| crystal | space group | system | method | remark | result |
|---|---|---|---|---|---|
| phosphosilicate glass with one P to eight Si (modelled as Si32P4O74) | - | one CH4 molecule, at one cell's lowest site, centred 2.99 Å from the nearest atom of the undisturbed glass, closest contact H to O 2.53 Å | r²SCAN+rVV10 | not checked against measurements; the glass is a bond-switching model | E_sol (vs. free gas, < 0 if bound) -0.31 eV; zero-point energy correction to the solution energy 0.07 eV |
| the 180° domain wall on (21-30) in wurtzite MgSe | - | an IDB* with a kink every 2½ cells, whose step moves those kinks, at -3% biaxial strain across the polar axis | r²SCAN+rVV10 | this method missed its lab check | expansion normal to the domain wall 10 pm |
| Zn,O-codoped wurtzite Al₀.₇₅Sc₀.₂₅N with 2.08% of the cation sites occupied by Zn and 2.08% of the anion sites by O | - | stress-free, one Al₃₅Sc₁₂ZnN₄₇O SQS, most favourable unconstrained ferroelectric reversal path identified in a cell of 48 f.u. | DFT (PBEsol) | not checked against measurements | polarisation switching barrier 73.6 meV per formula unit |
| wurtzite ZnO:In with 4.17% cation-site substitution and 2.08% of cation sites vacant for charge compensation | - | stress-free, one Zn₄₅In₂O₄₈ SQS, homogeneous ferroelectric reversal along the path through the layered-hexagonal nonpolar reference | DFT-LDA | not checked against measurements | polarisation switching barrier 100.0 meV per formula unit; energy of the polarization-reversed state with respect to the starting state, for a fixed dopant arrangement -0.6 meV per formula unit; spontaneous polarization Ps (half the switched charge along c) 85.0 μC/cm2 |
| tetragonal Ti₂N | P4₂/mnm | vacancy-mediated Mo diffusion, occupying the Ti lattice site, associated with a missing Ti atom | r2SCAN meta-GGA | not checked against measurements | solute–vacancy binding energy (positive = attractive) 0.23 eV |
| cubic Ir | Fm3̄m | suspended 1.23 nm diameter [100]-oriented nanowire, 32-atom repeat unit | r2SCAN meta-GGA | - | broken-bond fraction of the ideal bulk-truncated structure (bulk bonds ≤ 3.27 Å) 22 %; proportion of under-coordinated atoms in the unrelaxed, as-cut geometry 62 % |
| In-substituted GaN in the zinc blende structure, with an In cation site fraction of 8.33% | - | fully relaxed, single Ga₄₄In₄N₄₈ SQS | r2SCAN meta-GGA | not checked against measurements | energy difference from the wurtzite phase, E − E_wurtzite 14.4 meV per formula unit |
| SiO₂ on strain-relaxed Si₀.₂₅Ge₀.₇₅(001) | - | Si atom (bonded to 2 Si at 2.39 to 2.43 Å and 2 Ge at 2.42 to 2.44 Å; 2.3 Å into the Si0.25Ge0.75 from the interface) in a stack | PBEsol ΔSCF on HSE06 geometries | atoms' shifts narrowly missed their lab check; one small model of the interface; the alloy is an ordered stand-in; the frozen core made Si's shifts 12% too large in test molecules | silicon 2p binding energy minus its average over the interior of the Si₀.₂₅Ge₀.₇₅ -0.11 eV; ΔEB(Si 2p, initial state) relative to the Si₀.₂₅Ge₀.₇₅ interior mean -0.14 eV; core-hole screening contribution to the Si 2p shift with respect to the average line in the interior of the Si₀.₂₅Ge₀.₇₅ 0.03 eV |
| amorphous HfO2 with 6.7 OH per nm² | - | reaction HfCl4 → HfCl3* + Cl* at a full inhibitor layer of methanesulfonic acid (bound by MeSO3H + OH* → CH3SO3* + H2O; 4.2 per nm²), less one molecule per cell,, 1.19 nm² cell | rev-vdW-DF2//r²SCAN+rVV10 | not checked against measurements; one patch of a glass that a learned potential made; other bonds change too; the reference layer relaxed to a lower form | ΔE, separated reactants → adsorbed products -0.28 eV |
| SiO2 on Si(110) | - | Si dangling bond (backed by three Si, a centre of the Pb family) near the interface, 0.7 Å into the Si from interface 2, total charge 0, reaction: Si• + H2 → Si-H + H | r²SCAN+rVV10 + transition-state theory with a kT/h prefactor | one path at one site in one model; the released atom ends up bonded, not free; the same calculation in HSE06 missed its lab check | log₁₀ of the forward reaction rate (s⁻¹) including zero-point energy at 125 °C 2.1; log₁₀ of the forward reaction rate (s⁻¹) including zero-point energy at 400 °C 6.7; log10 of the ZPE-corrected reverse rate constant in s⁻¹ at 125 °C 6.5; log10 of the ZPE-corrected reverse rate constant in s⁻¹ at 400 °C 9.4 |
| gaseous (1,5-cyclooctadiene)(ethylcyclopentadienyl)iridium (Ir(EtCp)(cod)) | - | Ir atom (bonded to 9 C), molecule in vacuo | PBEsol ΔSCF on r²SCAN+rVV10 geometries | its lab check passed, but lacked some of these elements; its calibration, in a metal, may not carry over; less sure for a transition metal in a compound | Ir 4f7/2 BE (vs. E_vac, one-point calibration to experiment) 66.44 eV |
| Si dangling bond (backed by two O and one Ge) with added OH near the interface of SiO2 on Ge(001) | - | within non-crystalline SiO₂, 1.1 Å from interface no. 2 | r2SCAN meta-GGA | one site in one model; a nearby site is lower; a lower state of another sort isn't counted; the site was built around H, so may be tight; a lower structure may be missing; not checked against measurements | free-radical OH binding energy (positive for binding), total charge 0 unchanged 5.59 eV |
| the gas-phase oxidative addition W(CO)5 + N2H4 → W(NH2)2(CO)5 | - | - | r²SCAN-D4 on a saddle from the learned potential OrbMol-v2 | not checked against measurements; DFT didn't confirm this saddle | electronic energy of the singlet transition state relative to the separated reactants 111.8 kJ mol⁻¹ |
| low quartz (SiO₂) | - | Hg substituting for Si, lowest-energy structure taken separately for each charge | DD-r²SCAN | not checked against measurements | ΔV_rel (q = -2, EF = EV) 24.1 Å³; relaxation volume for q = -2, EF at the CBM -17.3 Å³; biaxial strain coefficient of the formation energy ((001) plane, tensile strain positive) in charge state -2, Fermi energy at the valence-band maximum -115 meV/%; strain derivative of the defect formation energy for uniaxial stress along [100] (tensile strain positive), charge state -2, EF at the VBM, minimum over defect orientations -78 meV/%; max. dE_f/dε over orientations (uniaxial stress ∥ [100], tensile ε > 0, q = -2, EF = E_VBM) 1 meV/% |
| initially bare amorphous InGaZnO4, after replacing 6.0 O per nm² by 2 Br each | - | reaction O(surface) + 2 HBr(g) → 2 Br(surface) + H2O(g), 1.16 nm² cell | rev-vdW-DF2//r²SCAN+rVV10 | not checked against measurements; a rebuilt layer, which a real surface needn't reach; one patch of a glass that a learned potential made | average reaction energy from zero to this coverage -2.14 eV; mean energy of reaction for raising the coverage from 3.4 per nm² to this value -1.61 eV |
| the aqueous cleavage of the Ti-N bond of Ti(OH)3-NHTi(OH)3 (a cluster model of the oxidised surface of a nitride of Ti) by H2SO4 | - | 3 further explicit waters, etchant at 1 mol/L, its parts already together, a path on which the metal first binds the new group | LC-ωPBE-D3(BJ)/SMD//B3LYP-D4 | this method missed its lab check; includes the metal's uptake of water; the metal may hold too few waters; forms with a further bridge, which can be much lower, were left out | ΔGRC relative to isolated reactants (T = 25 °C) -48.5 kJ mol⁻¹; Gibbs free energy of the first transition state (Ti-O bond formation) relative to the separated reactants at 25 °C -41.7 kJ mol⁻¹; relative free energy ΔG of IM1 at 25 °C (bond still intact, new ligand other than water at the metal centre, separated reactants taken as zero) -90.2 kJ mol⁻¹; Gibbs free energy of TS2 (Ti–O bond formation) relative to the separated reactants at 25 °C -58.7 kJ mol⁻¹; ΔG(separated reactants → Int2) at 25 °C, with the bond still intact and a new ligand other than water on the metal -87.5 kJ mol⁻¹; Gibbs energy ΔG of the post-reactive complex relative to the reactants at infinite separation (25 °C) -129.3 kJ mol⁻¹ |
| the reaction CH2CHCH2O* + O* → CHCHCH2O* + OH* on Co(0001) | - | - | rev-vdW-DF2 | not checked against measurements | reaction energy E_rxn, non-interacting separate adsorbates 0.36 eV |
| F on O's site in amorphous In-Ga-Zn oxide (In:Ga:Zn = 1:2:1) | - | at an O site originally bonded to Zn at 1.99 Å, In at 2.16 Å, Ga at 2.18 Å, In at 2.23 Å | r2SCAN meta-GGA | a learned potential made the glass; not checked against measurements; one site in one model | energy of reaction of ½F₂ with the oxygen vacancy of charge 0 to give a filled site of charge +1 (Fermi level at the bottom of the conduction band, negative if energetically favourable) -5.00 eV; energy of reaction of ½F₂ with the oxygen vacancy of charge +2 to give a filled site of charge +1 (Fermi level at the bottom of the conduction band, negative if energetically favourable) -5.35 eV |
| SiCl3N(CH3)2 adsorbed on Si-terminated ZrSi2(021) (axes c < a < b) | - | - | RPBE//rev-vdW-DF2 | the same calculation in rev-vdW-DF2 missed its lab check | adsorption energy E_ads (negative = bound) 0.33 eV; formation energy relative to CH₄(g), NH₃(g), SiH₄(g), HCl(g) and H₂(g) 0.14 eV |
| hydrogen interstitial defect in a-Ga-Zn-O, Ga/Zn = 1/2 | - | O–(2 Ga, 1 Zn) sites, mean value | r2SCAN meta-GGA | a learned potential made the glass; not checked against measurements | energy relative to the average O site, charge +1 0.21 eV |
| S + Ar system (two neutral atoms in free space) | - | energies in the center-of-mass system, classical scattering by the repulsive branch of the lowest state identified | scalar-relativistic CCSD(T) | not checked against measurements; less sure, as one determinant describes the pair poorly | momentum transfer cross-section σmt at a collision energy of 3000 eV 0.356 Å² |
| Si₀.₅Ge₀.₅(100)-(2×1) slab with every dimer atom bonded to a single F | - | etch step (*Si)2(*SiF)GeF + F2(g) → (*Si)2GeF2 + *SiF2 (F2 breaking the Ge-Si dimer bond), bonded neighbors of one Ge in the initial state: F (1.74 Å), Si (2.40 Å), Si (2.41 Å), Si (2.46 Å), lateral cell area 1.22 nm² | r²SCAN+rVV10 | not checked against measurements; one random arrangement of the alloy | energy of the product relative to the separated reactants -7.71 eV |
| H loss from cyclo[CCCH₂CH₂CHCHCH₂CH]* to the surface, giving cyclo[CCCH₂CHCHCHCH₂CH]* + H*, on Rh(211) | - | - | r²SCAN+rVV10//rev-vdW-DF2 | not checked against measurements; the slab's lower magnetic state isn't used | reaction energy E_rxn, non-interacting separate adsorbates -0.09 eV |
| Gd-doped m-Hf₀.₅Zr₀.₅O₂ (P21/c), 6.25 cat% Gd, with 1.56% compensating O vacancies | - | in-plane cell vectors of the polar phase's (001) plane scaled by -2% biaxial strain, own orientation of lowest energy, one special quasi-random Hf₁₅Zr₁₅Gd₂O₆₃ cell | r2SCAN meta-GGA | not checked against measurements | shortest pseudocubic lattice parameter 4.969 Å; intermediate pseudocubic lattice constant 5.178 Å; longest pseudocubic lattice parameter 5.421 Å |
| a single Cu adatom on one layer of pseudomorphic Ru on Ta(110) | - | - | r²SCAN+rVV10 | not checked against measurements; the slab's magnetism may be an artefact; the clean slab's structure differs between functionals; the added element's arrangement is assumed | Ea for hopping along the fast-diffusion direction 0.663 eV |
| clean W(110) | - | C atom (bonded to 2 C and S, and to W of the surface) of intact adsorbed PhSH, at a coverage of 0.88/nm² | PBEsol ΔSCF on r²SCAN+rVV10 geometries | its lab check passed, but had no case like this; at best metastable, as a reacted form is lower | Fermi-referenced C 1s XPS binding energy calibrated to a single measured peak 284.85 eV |
| non-crystalline SiBCN with 8 atom % H (represented by Si₂₈B₂₄N₅₄C₈H₁₀) | - | one He atom, site of lowest insertion energy in one supercell, nearest atom of the unperturbed glass 3 Å from its center, tightest contact He–H 3.01 Å, thermal motion neglected | r²SCAN+rVV10 | the glass is a bond-switching model | highest harmonic vibrational wavenumber of the guest in the rigid glass 120 1/cm; ω_harm of the guest (2nd highest mode, fixed host) 80 1/cm |
| H + Sr system (two neutral atoms in free space) | - | energies in the center-of-mass system, classical scattering by the repulsive branch of the lowest state identified | scalar-relativistic LDA | not checked against measurements | momentum transfer cross-section σmt at a collision energy of 100 eV 1.11 Å²; momentum transfer cross-section σmt at a collision energy of 300 eV 0.478 Å²; momentum transfer cross-section σmt at a collision energy of 1000 eV 0.156 Å²; momentum transfer cross-section σmt at a collision energy of 3000 eV 0.0493 Å² |
| Sb + Te system (two neutral atoms in free space) | - | energies in the center-of-mass system, classical scattering by the repulsive branch of the lowest state identified | scalar-relativistic r²SCAN | not checked against measurements | momentum transfer cross-section σmt at a collision energy of 100 eV 5.81 Å²; momentum transfer cross-section σmt at a collision energy of 300 eV 3.73 Å²; momentum transfer cross-section σmt at a collision energy of 1000 eV 2.12 Å²; momentum transfer cross-section σmt at a collision energy of 3000 eV 1.13 Å² |
| β-Si3N4 | P63/m | Al on Si's site next to interstitial O, charge 0, spin 1/2, about C1 symmetry, nucleus: Si with 4 N at 1.70 to 1.78 Å, 2.43 Å from the atom with the most spin | PBEsol on HSE06 geometries | the isotropic part lacks core polarization | isotropic hyperfine interaction with the ²⁹Si nucleus 1.99 MHz; axial component b of the ²⁹Si hyperfine tensor (A∥ = a + 2b) -0.47 MHz |
| aqueous-phase conversion of Mo(O)₂(OH)(OMo(O)₂(OH)) and H₃PO₄ into P(O)(OH)₂(OMo(O)₂(OH)) and Mo(O)₂(OH)₂ | - | undissociated species, c = 1 mol/L, pure H2O as implicit solvent only | r²SCAN-D4/SMD//B3LYP-D4 | checked against only a few measurements | free-energy change ΔG from reactants to products at 25 °C 13.8 kJ mol⁻¹ |
| Tc + La system (two neutral atoms in free space) | - | energetically lowest electronic state obtained | scalar-relativistic r²SCAN | - | energy of the HOMO with the atoms 1.4 Å apart -4.14 eV; energy of the HOMO with the atoms 1.5 Å apart -3.47 eV; energy of the HOMO with the atoms 1.6 Å apart -2.99 eV; energy of the HOMO with the atoms 1.8 Å apart -2.42 eV; energy of the HOMO with the atoms 2 Å apart -3.17 eV |